DFT-PBEsol gives the (010) surface of Au2GeBi2 (P-1) (18.0 Å film) a WF of 4.12 eV.
DFT (LDA) predicts that a (10-11)-oriented film of IrRh2In4 (thickness ≈ 8 Å, indices referred to the ordered cell, Al substituted for the outermost In) has a WF of 4.24 eV.